1. Sc4BiS2 [Cmcm], (110) surface: r2SCAN+rVV10 work function 3.54 eV
2. orthorhombic Re2FeSi [Imm2, no. 44], (001) surface plane: RPBE adsorption energy of atomic nitrogen at the GGA-RPBE level -1.35 eV